Within DFT (r2SCAN), La2Pd3Ag6 (space group P-62m) is found to have a lightness (L*) of 75, an a* (CIELAB colour) of 5, a CIE b* of 1 and a CIELAB chroma of 5.
SrAu10Al2 (space group Fmmm) was studied in DFT (r2SCAN), where its lightness (L*) equals 88, its a* (CIELAB colour) equals -2, its CIE b* equals 6 and its CIELAB chroma equals 6.
Ca2AuGa (space group P21/m) was studied in DFT (r2SCAN), where its lightness (L*) equals 85, its a* (CIELAB colour) equals -2, its CIE b* equals 12 and its CIELAB chroma equals 12.
RhIrZnSi (space group F-43m) was studied in DFT (r2SCAN), where its lightness (L*) equals 74, its a* (CIELAB colour) equals 1, its CIE b* equals -1 and its CIELAB chroma equals 1.
Within DFT (r2SCAN), TaV4B6 (space group Cmmm) is found to have a lightness (L*) of 77, an a* (CIELAB colour) of 1, a CIE b* of 3 and a CIELAB chroma of 3.
Within DFT (r2SCAN), CaTi4Ir5 (space group P4/mmm) is found to have a lightness (L*) of 77, an a* (CIELAB colour) of 2, a CIE b* of 0.00 and a CIELAB chroma of 2.
Within DFT (r2SCAN), Sc4RhPd2In (space group R-3m) is found to have a lightness (L*) of 69, an a* (CIELAB colour) of 4, a CIE b* of 8 and a CIELAB chroma of 9.
Within DFT (r2SCAN), ErZnSn2 (space group P4/nmm) is found to have a lightness (L*) of 80, an a* (CIELAB colour) of -1, a CIE b* of -3 and a CIELAB chroma of 3.
Within DFT (r2SCAN), Zr2Pt9Sb (space group P4/mmm) is found to have a lightness (L*) of 80, an a* (CIELAB colour) of 1, a CIE b* of -2 and a CIELAB chroma of 2.
Within DFT (r2SCAN), Hf2TaZn6 (space group P6/mmm) is found to have a lightness (L*) of 75, an a* (CIELAB colour) of 2, a CIE b* of 3 and a CIELAB chroma of 4.
YPd4CuSn2 (space group R-3m) was studied in DFT (r2SCAN), where its lightness (L*) equals 73, its a* (CIELAB colour) equals 8, its CIE b* equals 5 and its CIELAB chroma equals 10.
MgOs3B4 (space group Cmcm) was studied in DFT (r2SCAN), where its lightness (L*) equals 70, its a* (CIELAB colour) equals 1, its CIE b* equals -3 and its CIELAB chroma equals 3.